At the DFT-r2SCAN level, IrMn3 in Cmcm shows a largest atomic moment of 3.77 μB, a magnetisation of 0.81 T, a size of the spin polarisation at Fermi level of 39 % and a lead of parallel spins over the best other order of -371 meV per magnetic atom. When IrMn3 (L12 (AuCu3 type), Pm-3m) is measured, the ordered moment is 2.6 μB (for Mn).
At the r2SCAN+rVV10 level, BFeSe3 in C2/m shows an energy of formation of -0.23 eV/atom.
According to DFT-r2SCAN, In3O4 in Cc (without spin polarization) has an energy of formation of -1.72 eV/atom.
According to r2SCAN+rVV10, AuMnPTi in P2_1/m has an energy of formation of -0.79 eV/atom.
At the r2SCAN+U level, AlVBO4 in P4122 shows a shear modulus of 174 GPa and a Young's modulus of 426 GPa.
According to DFT-r2SCAN, O5Ru2 in C2/c has a largest atomic moment of 0.96 μB, a magnetisation of 0.00 T and a lead of parallel spins over the best other order of -105 meV per magnetic atom.
At the DFT-r2SCAN level, the orthorhombic-II hafnium dioxide (011) surface shows a surface energy of 1.41 J/m2.
At the DFT-r2SCAN level, HMn3Rh in P-4m2 shows a net moment of 0.00 μB/atom.